Calculations on Na2Si2Se5 (Cmcm) with r²SCAN+rVV10 shifted to the HSE06 gap yield a refractive index along the a axis at 589 nm of 2.39, a refractive index along the b axis at 589 nm of 2.34 and a n (E ∥ c, λ = 589 nm) of 2.34. Calculations on K3MnCrO8 (R3m) with r²SCAN shifted to the HSE06 gap yield a RI at 589 nm (polarization ⊥ c) of 2.13 and a n (E ∥ c, λ = 589 nm) of 2.62.